Calculated properties

the reaction cyclo[CH2CH2CH2CH2CH2CH2]* → cyclo[CH2CH2CH2CH2CH2CH]* + H* on Si-terminated Mo3Si(110); harmonic transition-state theory on RPBE//rev-vdW-DF2 (remark: the barrier may be too low, as DFT didn't follow the whole path); log10 of the site-normalized backward rate constant in s⁻¹ at unit coverages, 300 °C: 4.8; log10 of the reactive sticking coefficient at 300 °C: -19.0
the reaction SiClN(CH3)2* → N(CH3)2* + SiCl* on Si-terminated tetragonal MoSi2(112); harmonic transition-state theory on RPBE//rev-vdW-DF2 (remark: the surface itself rearranges); log10 of the site-normalized backward rate constant in s⁻¹ at unit coverages, 300 °C: 8.3
*Al(C₂H₅)₂ + *IrF₆ → *Al(C₂H₅)₂F + *IrF₅ on the mixed Al/Ir-terminated IrAl(110) surface; harmonic transition-state theory on optB88-vdW//rev-vdW-DF2 (remark: the same calculation in rev-vdW-DF2 missed its lab check on barriers); log10 of the site-normalized backward rate constant in s⁻¹ at unit coverages, 300 °C: -13.3
the reaction HCN* → CH* + N* on Si-terminated NbSi2(10-12); harmonic transition-state theory on optB88-vdW//rev-vdW-DF2 (remark: the same calculation in rev-vdW-DF2 missed its lab check on barriers; the surface itself rearranges; the barrier may be far too high, as the path may not begin at the reactant's lowest pose); log10 of the site-normalized backward rate constant in s⁻¹ at unit coverages, 300 °C: -1.9
dissociation of adsorbed Al(CH₃)₃I into adsorbed Al(CH₃)₃ and I on the Al/Sc-terminated Al₃Sc(111) surface; harmonic transition-state theory on RPBE//rev-vdW-DF2; log10 of the site-normalized backward rate constant in s⁻¹ at unit coverages, 300 °C: 9.0
dissociation of adsorbed AlFI into adsorbed AlF and I on the Al/Co-terminated CoAl(110) surface; harmonic transition-state theory on optB88-vdW//rev-vdW-DF2 (remark: the same calculation in rev-vdW-DF2 missed its lab check on barriers); log10 of the site-normalized backward rate constant in s⁻¹ at unit coverages, 300 °C: 9.7
reaction Ru(EtCp)(dmpd)* → Ru(cyclo[C(CH2CH2)CHCHCHCH])(dmpd)* + H* on Ru(10-11), dmpd: 2,4-dimethylpentadienyl; harmonic transition-state theory on RPBE//rev-vdW-DF2; log10 of the site-normalized backward rate constant in s⁻¹ at unit coverages, 300 °C: -17.7; log10 of the reactive sticking coefficient at 300 °C: -22.0
elementary step *SiH₂Cl₂ → *SiH₂Cl + *Cl on Si-terminated C54-TiSi₂(111) in the presence of 3.7 preadsorbed N(CH₃)₂ per nm², periodic surface cell of 1.36 square nanometres; harmonic transition-state theory on optB88-vdW//rev-vdW-DF2 (remark: the same calculation in rev-vdW-DF2 missed its lab check on clean surfaces' barriers; the layer rearranges into a higher form than its reference, and a lower one may exist); log10 of the site-normalized backward rate constant in s⁻¹ at unit coverages, 300 °C: 2.0; log10(sr) at 300 °C, with sr the reactive sticking coefficient without blocking by the layer: -9.4
transfer of the cyclic ligand from Ni(cyclo[C(CHCH₃)CHCHCHCH])* to the Si-terminated NiSi₂(111) surface, leaving a bare Ni adatom; harmonic transition-state theory on RPBE//rev-vdW-DF2; log10 of the site-normalized backward rate constant in s⁻¹ at unit coverages, 300 °C: 12.1
SiCl₃CH₃* → SiCl₂CH₃* + Cl* on the Si-terminated CoSi₂(111) surface; harmonic transition-state theory on RPBE//rev-vdW-DF2; log10 of the site-normalized backward rate constant in s⁻¹ at unit coverages, 300 °C: -0.5; log10 of the reactive sticking coefficient at 300 °C: -18.5
cyclo[CH(SiI₂)CHCHCHCH](a) → Cp(a) + SiI₂(a) step on a NiSi(111) slab with mixed Ni–Si termination; harmonic transition-state theory on optB88-vdW//rev-vdW-DF2 (remark: the same calculation in rev-vdW-DF2 missed its lab check on barriers; the surface itself rearranges; a bond is so stretched that an adsorbate may be little more than its pieces); log10 of the site-normalized backward rate constant in s⁻¹ at unit coverages, 300 °C: 5.8
reaction Mo((CH3)3CN)(NH2)* → Mo((CH3)3CNH)(NH)* on Mo/N-terminated β-Mo2N(001); harmonic transition-state theory on r²SCAN+rVV10//rev-vdW-DF2 (remark: the same calculation in rev-vdW-DF2 missed its lab check on barriers; a much lower path may exist); decadic logarithm of the backward rate coefficient in s⁻¹ at 300 °C: -5.8
Mo(110): cyclo[CH(CH₂CH₃)CH₂CH₂CH₂CH₂]* → cyclo[C(CH₂CH₃)CH₂CH₂CH₂CH₂]* + H*; harmonic transition-state theory on RPBE//rev-vdW-DF2; log10 of the site-normalized backward rate constant in s⁻¹ at unit coverages, 300 °C: 5.1; log10 of the reactive sticking coefficient at 300 °C: -17.4
*Al(CH₃)₃ + *RhCl₃ → *Al(CH₃)₃Cl + *RhCl₂ on the mixed Al/Rh-terminated RhAl(110) surface; harmonic transition-state theory on r²SCAN+rVV10//rev-vdW-DF2 (remark: the same calculation in rev-vdW-DF2 missed its lab check on barriers; a pose with a barely broken bond is lower; close to its periodic image, so may depend on the cell's size; further bonds break past the saddle); log10 of the site-normalized backward rate constant in s⁻¹ at unit coverages, 300 °C: 7.1
the reaction PtCl2(CO)2* → PtCl2(CO)* + CO* on Si-terminated PtSi(011) (axes b < a < c); harmonic transition-state theory on RPBE//rev-vdW-DF2 (remark: it probably has a faster way to split; only an estimate, as no saddle converged); log10 of the site-normalized backward rate constant in s⁻¹ at unit coverages, 300 °C: 2.9; log10 of the reactive sticking coefficient at 300 °C: -2.8
*WO₂Cl₂ → *WOCl₂ + *O over W(110); harmonic transition-state theory on r²SCAN+rVV10//rev-vdW-DF2 (remark: the same calculation in rev-vdW-DF2 missed its lab check on barriers; the saddle has no imaginary mode on a rigid slab; it probably has a faster way to split; further bonds break past the saddle); log10 of the site-normalized backward rate constant in s⁻¹ at unit coverages, 300 °C: 3.8; log10 of the reactive sticking coefficient at 300 °C: 0.0
surface reaction BH(ads) → B(ads) + H(ads) on Rh(211); harmonic transition-state theory on RPBE//rev-vdW-DF2 (remark: no saddle was found on the path); log10 of the site-normalized backward rate constant in s⁻¹ at unit coverages, 300 °C: 10.8
reaction Co(tmeda)Cl* → CoCl* + tmeda* on Co/Si-terminated CoSi(100) precovered with 15.4 Si per nm², 1.56 nm² cell, tmeda: tetramethylethylenediamine; harmonic transition-state theory on RPBE//rev-vdW-DF2 (remark: the surface itself rearranges; the layer rearranges into a higher form than its reference, and a lower one may exist; an adsorbed state may be short-lived; the saddle has no imaginary mode on a rigid slab; the layer is metastable; a lower path, on which other bonds change too, may exist; DFT didn't follow the whole path; the saddle is mainly another motion than the bond's breaking); log10 of the site-normalized backward rate constant in s⁻¹ at unit coverages, 300 °C: 11.1
dissociation of adsorbed BN into adsorbed B and N on Si-terminated tetragonal WSi₂(112); harmonic transition-state theory on RPBE//rev-vdW-DF2 (remark: an adsorbed atom has sunk below the surface; the surface itself rearranges); log10 of the site-normalized backward rate constant in s⁻¹ at unit coverages, 300 °C: 1.7
SiH(ads) → H(ads) + Si(ads) on δ-Ni₂Si(100) (Ni-terminated, cell axes b < a < c); harmonic transition-state theory on rev-vdW-DF2 (remark: this method missed its lab check on barriers; the surface itself rearranges); log10 of the site-normalized backward rate constant in s⁻¹ at unit coverages, 300 °C: 11.2
reaction Ti(N(CH3)2)2Cl* + Al(CH3)3Cl* → Ti(N(CH3)2)2(CH3)Cl* + Al(CH3)2Cl* on Al-terminated Al3Ti(110); harmonic transition-state theory on optB88-vdW//rev-vdW-DF2 (remark: the same calculation in rev-vdW-DF2 missed its lab check on barriers; an adsorbate has partly split); log10 of the site-normalized backward rate constant in s⁻¹ at unit coverages, 300 °C: 3.1
elementary step Me-amd_ads + H₂O₂_ads → HMe-amd_ads + OOH_ads on the (111) facet of Cu, HMe-amd: N,N'-dimethylacetamidine, Me-amd: N,N'-dimethylacetamidinate; harmonic transition-state theory on r²SCAN+rVV10//rev-vdW-DF2 (remark: the same calculation in rev-vdW-DF2 missed its lab check on barriers); log10 of the site-normalized backward rate constant in s⁻¹ at unit coverages, 300 °C: 12.0
reaction NH₃* + O* → NH₂* + OH* on the Ni(111) surface; harmonic transition-state theory on optB88-vdW//rev-vdW-DF2 (remark: the same calculation in rev-vdW-DF2 missed its lab check on barriers); log10 of the site-normalized backward rate constant in s⁻¹ at unit coverages, 300 °C: 7.5
HCO* → CH* + O* on the Si-terminated TaSi₂(101̄2) surface; harmonic transition-state theory on RPBE//rev-vdW-DF2 (remark: the surface itself rearranges); log10 of the site-normalized backward rate constant in s⁻¹ at unit coverages, 300 °C: -5.2
surface reaction SiI₃N(CH₃)₂* → N(CH₃)₂* + SiI₃* on the Si termination of TiSi(210) indexed with b < c < a; harmonic transition-state theory on rev-vdW-DF2 (remark: this method missed its lab check on barriers; an adsorbate has partly split; only an estimate, as no saddle converged; further bonds break past the saddle); log10 of the site-normalized backward rate constant in s⁻¹ at unit coverages, 300 °C: -3.1
surface reaction SiH₂SiH₂(ads) → 2 SiH₂(ads) on Ru/Si-terminated RuSi(110) (CsCl structure); harmonic transition-state theory on rev-vdW-DF2 (remark: this method missed its lab check on barriers); log10 of the site-normalized backward rate constant in s⁻¹ at unit coverages, 300 °C: 8.8
the reaction Al(CH3CH(CH2)CH3)2(Cp)* → Al(CH3CH(CH2)CH3)2* + (Cp)* on Al-terminated RuAl(100); harmonic transition-state theory on RPBE//rev-vdW-DF2 (remark: no saddle, and the path may rise further); log10 of the site-normalized backward rate constant in s⁻¹ at unit coverages, 300 °C: 8.3; log10 of the reactive sticking coefficient at 300 °C: -9.3
the reaction Ti(N(CH3)2)2Cl2* + Al(C2H5)2* → Ti(N(CH3)2)2Cl* + Al(C2H5)2Cl* on Al-terminated γ-TiAl(110); harmonic transition-state theory on r²SCAN+rVV10//rev-vdW-DF2 (remark: the same calculation in rev-vdW-DF2 missed its lab check on barriers; the slab's lower magnetic state isn't used; a reactant or product has no intact minimum); log10 of the site-normalized backward rate constant in s⁻¹ at unit coverages, 300 °C: 7.4
the reaction Ti(CH3CH(CH3)O)2(NH)* + H* → Ti(CH3CH(CH3)O)(NH)* + CH3CH(CH3)OH* on N/Ti-terminated TiN(100); harmonic transition-state theory on r²SCAN+rVV10//rev-vdW-DF2 (remark: the same calculation in rev-vdW-DF2 missed its lab check on barriers; the saddle is only one stage's, and another may be higher; a lower minimum than the products' lies just after the saddle; DFT didn't follow the whole path); log10 of the site-normalized backward rate constant in s⁻¹ at unit coverages, 300 °C: 11.2
CH₃NH₂* → CH₃NH* + H* on the Al-terminated Al₃Ta(110) surface; harmonic transition-state theory on r²SCAN+rVV10//rev-vdW-DF2 (remark: the same calculation in rev-vdW-DF2 missed its lab check on barriers; a lower minimum than the products' lies just after the saddle); log10 of the site-normalized backward rate constant in s⁻¹ at unit coverages, 300 °C: 1.8